First-principles data

## Y_Mo defect in a free-standing 2H-MoTe2 monolayer
rev-vdW-DF2 results
remark: a lower bound, as the guest's own compounds aren't counted; not checked against measurements
formation energy of the neutral defect (Mo-rich, Y from hcp Y): -0.39 eV
formation energy of the neutral defect (Te-rich, Y from hcp Y): -0.93 eV

## gas-phase dissociative ionization e⁻ + SiH3(OiPr) → SiH3 + OiPr⁺ (rearranged) + 2 e⁻
B2GP-PLYP-D3(BJ)//ωB97X-D3(BJ) results
remark: not checked against measurements
thermodynamic energy threshold E_thr at 0 K: 10.36 eV

## surface reaction Al(CH3CH(CH2)CH3)2(ads) + RuCl4(ads) → Al(CH3CH(CH2)CH3)2Cl(ads) + RuCl3(ads) on Al-terminated RuAl(100)
harmonic transition-state theory on RPBE//rev-vdW-DF2 results
remark: the barrier may be too low, as DFT didn't follow the whole path
common logarithm of the rate constant of the forward reaction in s⁻¹ per site, at 200 °C and unit coverages: 6.2
common logarithm of the rate constant of the forward reaction in s⁻¹ per site, at 300 °C and unit coverages: 7.3
common logarithm of the rate constant of the forward reaction in s⁻¹ per site, at 400 °C and unit coverages: 8.0

## YAG (Y3Al5O12), ruthenium at an interstitial site (Ru_i)
r2SCAN results
remark: the spin is unsure; a lower state may be missing
on-site magnetic moment of Ru in the +5 charge state, integrated over the PAW sphere: 1.94 μ_B
on-site magnetic moment of Ru in the +4 charge state, integrated over the PAW sphere: 1.38 μ_B
on-site magnetic moment of Ru in the +3 charge state, integrated over the PAW sphere: 0.78 μ_B
on-site magnetic moment of Ru in the +1 charge state, integrated over the PAW sphere: 0.84 μ_B

## β-Si3N4, magnesium-vacancy pair (Mg_Si–Va_N), charge 0, spin 1/2, on the N site with 3 Si at a mean 1.73 Å, about Cs symmetry, nucleus: N with 3 Si at 1.69 to 1.75 Å, 1.69 Å from the atom with the most spin
DD-PBE0 on HSE06 geometries results
remark: this charge is never the stable one
isotropic part of the nitrogen-14 hyperfine tensor: 18.1 MHz
¹⁴N anisotropic hyperfine constant b (A∥ = a + 2b): 3.32 MHz
quadrupolar coupling constant CQ for nitrogen-14: -2.03 MHz
net unpaired spin inside the atomic Voronoi polyhedron: 0.066 electrons

## gaseous TiCl3(OMe), name: trichloro(methoxo)titanium
binary-encounter-Bethe (BEB) theory on Hartree-Fock orbitals with an ωB97M-V threshold results
remark: not checked against measurements; Hartree-Fock's electronic state may differ from DFT's
total electron ionization cross section at 100 eV: 15.4 Å²
total electron ionization cross section at 200 eV: 12.4 Å²
total electron ionization cross section at 500 eV: 7.32 Å²
total electron ionization cross section at 1000 eV: 4.45 Å²

## gas-phase ion-pair formation e⁻ + GeMe2F2 → GeMe2F⁺ + F⁻ + e⁻
CCSD(T)//ωB97X-D3(BJ) results
remark: not checked against measurements
thermodynamic energy threshold E_thr at 0 K: 9.51 eV

## reaction SiH* → H* + Si* on Si-terminated TiSi(210) (axes b < c < a)
rev-vdW-DF2 results
Si-H bond length in the transition state (breaking bond): 2.03 Å
ν_imag of the transition state (magnitude, slab frozen): 305 cm⁻¹
q_Bader(ads) at the TS: -0.63 e
ZPVE correction to the forward barrier height: -0.08 eV

## Si at the coincidence interface of Ru(0001) with N-terminated wurtzite AlN(000-1), one solute atom per 0.76 nm², matched at 4:3 surface cells, rotated by 30°, AlN strained by 0.5% and 0.5%
r2SCAN results
remark: this method missed its lab check; an idealized interface, with no sites tried inside the AlN
solute-induced change in the work of separation per solute atom in the Rice-Wang model, solute on the Ru side after fracture (negative = embrittling): -0.34 eV
change in ideal work of separation per area, solute remaining on the Ru surface: -0.07 J/m2

## amorphous InGaZnO4 (a-InGaZnO4), H atom (neighbours In at 1.85 Å (which has 4 O), In at 1.97 Å (4 O); nearest O at 2.65 and 2.74 Å) at an O vacancy holding two H (charge +2; as one H on metal and a hydroxyl; the missing O was bonded to 2 In and 1 Zn; nearest metals In at 2.0 Å, In at 2.3 Å, Zn at 2.7 Å, Ga at 3.4 Å and Ga at 3.6 Å)
r2SCAN results
remark: such values missed their lab check, which had only other elements; a learned potential made the glass; the structure isn't a minimum in HSE06
²H quadrupole coupling constant C_Q: 0.045 MHz
quadrupole asymmetry parameter η: 0.61

## Ne + Au system (two neutral atoms in free space), lowest-lying state found, measured from the free-atom dissociation limit
scalar-relativistic LDA results
remark: not checked against measurements
energy relative to the separated atoms at R = 2 Å: 0.911 eV
energy relative to the separated atoms at R = 2.2 Å: 0.348 eV
energy relative to the separated atoms at R = 2.4 Å: 0.103 eV
energy relative to the separated atoms at R = 2.6 Å: 0.000 eV
energy relative to the separated atoms at R = 2.8 Å: -0.038 eV

## diamond cubic Si in Fd-3m, In on Si's site, charge -1, no free-carrier scattering, 1e20 defects/cm³
r²SCAN + T-matrix and Boltzmann transport results
remark: this method missed its lab check on dopants that give free carriers
average rate of phonon scattering by defects at 1 THz: 0.38 ns⁻¹
average rate of phonon scattering by defects at 1.5 THz: 3.3 ns⁻¹
average rate of phonon scattering by defects at 2 THz: 38 ns⁻¹
average rate of phonon scattering by defects at 3 THz: 100 ns⁻¹
average rate of phonon scattering by defects at 4 THz: 96 ns⁻¹
average rate of phonon scattering by defects at 6 THz: 92 ns⁻¹